First-principles data

RPBE gives the Y adatom on YSi(010) (CrB prototype, Y-terminated) (ideal cut, lowest-energy termination) (remark: the same calculation in r2SCAN missed its lab check on pure metals' adatoms; uses lower magnetic states in which it wasn't relaxed; this ideal face wouldn't be stable in equilibrium) a migration barrier (along [001]) of 0.56 eV, an activation energy of diffusion, formation plus migration (along [001], stoichiometric crystal at 300 °C) of 2.89 eV, a migration barrier (across [001]) of 1.22 eV and an activation energy of diffusion, formation plus migration (across [001], stoichiometric crystal at 300 °C) of 3.54 eV.